First-principles data

* TiZr2In (space group P4/mmm, No. 123): PET-MAD-S 1.6 (machine-learned potential) (remark: without LO-TO splitting) highest zone-center phonon 204 cm-1
* GaPtTiLi (space group F-43m, No. 216): r2SCAN volume 14.2 Å³/atom
* ZrSrAs2O8 (space group C2/m, No. 12): r2SCAN lattice constant a 8.453 Å, lattice constant b 5.604 Å, lattice constant c 7.601 Å, density 4.215 g/cm³, mean distance to the nearest neighbour 1.782 Å, β of the conventional cell 92.16 °
* ZrHfSiGeO8 (space group I-4m2, No. 119): r2SCAN+D3(BJ)-ATM formation energy -3.14 eV/atom
* Zn2HgMg2Se5 (space group R3m, No. 160), at the lattice parameters of Mg2HgZn2S5: RS-DDH theoretical band gap 2.09 eV
* ordered MnIn0.5Al0.5 (space group P4/mmm, No. 123): HSE06 density of states within about 0.2 eV of the Fermi level 0.365 states/eV per atom, spin polarisation near the Fermi level -17.94 %, largest spin moment on one atom 4.291 μB
* Cu2HgGeS2Te2 (space group Fmm2), -1.6% biaxial strain in the (010) plane: r2SCAN (remark: without LO-TO splitting) highest zone-center phonon 331 cm-1
* ordered AlP0.8As0.2 (space group I-4m2, No. 119): GFN1-xTB (tight binding) elastic constant C44 47.23 GPa, Poisson's ratio (Hill average) 0.277, Vickers hardness (empirical estimate) 5.460 GPa, longitudinal speed of sound in a polycrystal 6.745 km/s, transverse speed of sound in a polycrystal 3.743 km/s, elastic Debye temperature 446.6 K
* Ca6HfO8 (space group Fm-3m): r2SCAN volume 14.4 Å³/atom
* Cs2Na2OIBr (space group I4mm): r2SCAN static dielectric constant 8.0
* ReNi5 (space group Cmmm): r2SCAN formation energy 0.06 eV/atom
* Nb2SrBaO6 (space group Fm-3m, No. 225): LDA density of states within about 0.2 eV of the Fermi level 0.225 states/eV per atom
* ScRbGeCl6 (space group P312, No. 149), -2.25% (10-10) biaxial strain: PBEsol energy relative to the unstrained cell 1.818 meV/atom, mean in-plane stress, positive in tension -0.426 GPa
* Cu2SrO3 (space group Cmmm, No. 65): HSE06 density of states within about 0.2 eV of the Fermi level 0.218 states/eV per atom
* Ni2PdMoGe2 (space group P4mm, No. 99): SCAN (remark: doubtful: it includes the strain energy of another functional's geometry) formation energy -0.27 eV/atom
* Nb6CN5 (space group R32, No. 155): PBEsol+DMFT theoretical band gap 0.00 eV
* InBa2O3Cl (space group P4/nmm, No. 129): vdW-DF-C09 volume 19.1 Å³/atom
* Cs2SeCl4Br2 (space group I4/mmm, No. 139), +1.5% (001) biaxial strain: r2SCAN volume 33.3 Å³/atom
* CdCaBaSb2 (space group Cmc2_1, No. 36): r2SCAN formation energy -1.07 eV/atom
* MgScGe2 (space group P4/mmm): PBEsol elastic constant C33 150.1 GPa, elastic constant C44 27.45 GPa, Drude plasma energy (mean over directions) 6.865 eV, Drude plasma energy (in the basal plane) 7.353 eV, Drude plasma energy (along c) 5.768 eV, resistivity times mean free path, ρλ (mean over directions) 8.984 10⁻¹⁶ Ω m²
* LaFrO2 (space group P6_3/mmc, No. 194): r2SCAN volume 21.9 Å³/atom
* LaNiCuSi (space group P-6m2): rev-vdW-DF2 density of states within about 0.2 eV of the Fermi level 0.718 states/eV per atom
* NaSbSe2 (space group R-3m): LDA theoretical band gap 0.57 eV [experimental value: NaSbSe2 (Fm-3m): band gap = 1.3 eV (298 K, approximate)]
* ordered Al0.75In0.25P (space group Cm, No. 8): B3LYP theoretical band gap 2.98 eV
* NbHfCo4Si4 (space group Cmmm, No. 65): HSE06 theoretical band gap 0.00 eV
* RuB2 (space group Pmmn, No. 59), +0.5% (010) biaxial strain: r2SCAN longest distance from Ru to its first shell of neighbours 2.285 Å, strain normal to the (010) plane -0.298 %
* ScZrN (space group P-6m2), -0.75% biaxial strain in the (11-20) plane: PET-MAD-S 1.6 (machine-learned potential) volume 15.6 Å³/atom
* Li3ClI2 (space group Imm2, No. 44), -0.75% (001) biaxial strain: r2SCAN static dielectric constant 5.0
* ordered Sn0.25Ge0.125Si0.625 (space group P-42m, No. 111): HSE06 transverse speed of sound in a polycrystal 3.644 km/s, elastic Debye temperature 417.6 K
* CaNaP (space group P-62m, No. 189): r2SCAN hole mass (harmonic mean over directions) 0.533 m_e
* Ga3AlSb3As (space group Pm, No. 6): PBEsol shear modulus (Hill average) 31.71 GPa, Young's modulus (Hill average) 79.83 GPa, highest zone-centre vibration of the computed cell 331.1 cm⁻¹, Poisson's ratio (Hill average) 0.259, Vickers hardness (empirical estimate) 4.788 GPa, longitudinal speed of sound in a polycrystal 4.338 km/s
* BaLiSb (space group P4/nmm, No. 129): PBEsol lowest optical phonon at the zone centre (negative if imaginary) 63.74 cm⁻¹